LDA gives ZrWSiGe [No. 25] (remark: doubtful: it includes the strain energy of another functional's geometry) a formation energy of -0.20 eV/atom.